{"compound": "rocksalt magnesia", "system": "defect pair of the Mg vacancy and a H interstitial defect, charge +1, spin 1, about Cs symmetry, nucleus: Mg with 6 O at 2.00 to 2.23 Å, 4.81 Å from the atom with the most spin", "method": "r2SCAN on HSE06 geometries", "remark": "HSE06, which gave the structure, may spread the hole too far", "magnesium-25 quadrupole coupling constant eQV_zz/h [MHz]": 2.99, "Voronoi spin population of the atom [electrons]": 0.004}
{"compound": "anatase titania", "system": "Ti-site Mg, charge -1, spin 1/2, about C2v symmetry, nucleus: Mg with 6 O at 2.01 to 2.18 Å, part of the defect, 2.18 Å from the atom with the most spin", "method": "HSE06 hybrid DFT", "remark": "this charge is never the stable one", "magnesium-25 quadrupole coupling constant eQV_zz/h [MHz]": 4.97, "η_EFG": 0.74, "Voronoi spin population of the atom [electrons]": -0.002, "PAW-sphere s spin population of the atom [electrons]": -0.001, "PAW-sphere p spin population of the atom [electrons]": -0.001}
{"compound": "bixbyite indium sesquioxide", "space_group": "Ia3̄, no. 206", "system": "In-site Mg, charge +1, spin 1, on the In site with 6 O at a mean 2.19 Å, about C1 symmetry, nucleus: Mg with 6 O at 2.06 to 2.20 Å, part of the defect, 2.2 Å from the atom with the most spin", "method": "HSE06 hybrid DFT", "remark": "a lower, rearranged state exists", "magnesium-25 quadrupole coupling constant eQV_zz/h [MHz]": 5.57, "η_EFG": 0.39, "Voronoi spin population of the atom [electrons]": -0.013, "PAW-sphere s spin population of the atom [electrons]": -0.003, "PAW-sphere p spin population of the atom [electrons]": -0.003, "atomic d spin population ρ_d (PAW sphere) [electrons]": -0.001}
{"compound": "alpha-quartz silicon dioxide", "system": "defect pair of Si-site Mg and the O vacancy, charge -1, spin 1/2, about C1 symmetry, nucleus: Mg with 3 O at 1.82 to 1.85 Å, part of the defect, 3.22 Å from the atom with the most spin", "method": "PBEsol on HSE06 geometries", "magnesium-25 quadrupole coupling constant eQV_zz/h [MHz]": 29.9, "Voronoi spin population of the atom [electrons]": 0.086}
{"compound": "beta-Si3N4", "space_group": "P63/m", "system": "Mg on Si's site next to a vacancy of N, charge 0, spin 1/2, on the N site with 3 Si at a mean 1.73 Å, about Cs symmetry, nucleus: Mg with 3 N at 1.93 to 1.94 Å, part of the defect, 3.2 Å from the atom with the most spin", "method": "HSE06 hybrid DFT", "remark": "this charge is never the stable one", "magnesium-25 quadrupole coupling constant eQV_zz/h [MHz]": 23.0, "η_EFG": 0.22, "Voronoi spin population of the atom [electrons]": 0.120, "PAW-sphere s spin population of the atom [electrons]": 0.004, "PAW-sphere p spin population of the atom [electrons]": 0.008, "atomic d spin population ρ_d (PAW sphere) [electrons]": 0.002}
{"compound": "α-aluminium oxide", "space_group": "R3̄c, no. 167", "system": "defect pair of Al-site Mg and a H interstitial defect, charge +1, spin 1/2, about C1 symmetry, nucleus: Mg with 6 O at 1.89 to 2.22 Å, part of the defect, 3.34 Å from the atom with the most spin", "method": "HSE06 hybrid DFT", "remark": "this charge is never the stable one", "magnesium-25 quadrupole coupling constant eQV_zz/h [MHz]": 14.3, "η_EFG": 0.32, "Voronoi spin population of the atom [electrons]": -0.001}
{"compound": "diamond (carbon)", "system": "Mg at a substitutional site, charge 0, spin 1, about C3v symmetry, nucleus: Mg with 12 C at 1.83 to 2.56 Å, part of the defect, 1.86 Å from the atom with the most spin", "method": "DD-PBE0 on HSE06 geometries", "magnesium-25 quadrupole coupling constant eQV_zz/h [MHz]": -29.3, "Voronoi spin population of the atom [electrons]": 0.126}
{"compound": "tetragonal rutile stannic oxide", "system": "Sn-site Mg, charge 0, spin 1, about C2v symmetry, nucleus: Mg with 6 O at 2.01 to 2.22 Å, part of the defect, 2.22 Å from the atom with the most spin", "method": "DD-PBE0 on HSE06 geometries", "magnesium-25 quadrupole coupling constant eQV_zz/h [MHz]": 7.40, "Voronoi spin population of the atom [electrons]": -0.008}
{"compound": "4H-silicon carbide", "space_group": "P6₃mc, no. 186", "system": "Si-site Mg, 4H polytype, charge +1, spin 3/2, on the quasi-cubic site of Si, about C3v symmetry, nucleus: Mg with 4 C at 2.11 to 2.16 Å, part of the defect, 2.11 Å from the atom with the most spin", "method": "PBEsol on HSE06 geometries", "magnesium-25 quadrupole coupling constant eQV_zz/h [MHz]": 2.48, "Voronoi spin population of the atom [electrons]": 0.118}
{"compound": "InGaZnO₄ (IGZO)", "space_group": "P2/m, no. 10", "system": "defect pair of Zn-site Mg and the O self-interstitial, Ga and Zn ordered in rows, charge +1, spin 1/2, about Cs symmetry, nucleus: Mg with 6 O at 1.97 to 2.13 Å, part of the defect, 2.12 Å from the atom with the most spin", "method": "r2SCAN on HSE06 geometries", "magnesium-25 quadrupole coupling constant eQV_zz/h [MHz]": 4.66, "Voronoi spin population of the atom [electrons]": -0.004}
{"compound": "wurtzite zinc(II) oxide", "system": "defect pair of Zn-site Mg and the Zn vacancy, charge -1, spin 1/2, about Cs symmetry, nucleus: Mg with 4 O at 1.88 to 1.98 Å, part of the defect, 3.36 Å from the atom with the most spin", "method": "PBEsol on HSE06 geometries", "magnesium-25 quadrupole coupling constant eQV_zz/h [MHz]": -6.25, "Voronoi spin population of the atom [electrons]": 0.000}
{"compound": "diamond cubic Si", "space_group": "Fd-3m", "system": "Mg on Si's site, charge -1, spin 1/2, about C3v symmetry, nucleus: Mg with 4 Si at 2.49 to 2.66 Å, part of the defect, 2.66 Å from the atom with the most spin", "method": "HSE06 hybrid DFT", "magnesium-25 quadrupole coupling constant eQV_zz/h [MHz]": 14.8, "η_EFG": 0.00, "Voronoi spin population of the atom [electrons]": 0.113, "PAW-sphere s spin population of the atom [electrons]": -0.001, "PAW-sphere p spin population of the atom [electrons]": 0.017, "atomic d spin population ρ_d (PAW sphere) [electrons]": 0.004}
{"compound": "wurtzite AlN", "space_group": "P63mc", "system": "Mg on Al's site, charge 0, spin 1/2, about C3v symmetry, nucleus: Mg with 4 N at 1.99 to 2.25 Å, part of the defect, 2.25 Å from the atom with the most spin", "method": "DD-PBE0 on HSE06 geometries", "magnesium-25 quadrupole coupling constant eQV_zz/h [MHz]": 22.7, "Voronoi spin population of the atom [electrons]": 0.022}
{"compound": "monoclinic hafnium dioxide", "system": "defect pair of Hf-site Mg and a H interstitial defect, charge 0, spin 1/2, about C1 symmetry, nucleus: Mg with 6 O at 2.04 to 2.31 Å and 1 H at 2.09 Å, part of the defect, 2.56 Å from the atom with the most spin", "method": "PBEsol on HSE06 geometries", "remark": "this charge is never the stable one", "magnesium-25 quadrupole coupling constant eQV_zz/h [MHz]": -4.36, "Voronoi spin population of the atom [electrons]": 0.002}
{"compound": "wurtzite GaN", "space_group": "P63mc", "system": "Mg on Ga's site, charge 0, spin 1/2, about C1 symmetry, nucleus: Mg with 4 N at 2.03 to 2.05 Å, part of the defect, 2.05 Å from the atom with the most spin", "method": "DD-PBE0 on HSE06 geometries", "remark": "may not be the lowest state of this charge; the cell is far too small for this state", "magnesium-25 quadrupole coupling constant eQV_zz/h [MHz]": -1.26, "Voronoi spin population of the atom [electrons]": 0.001}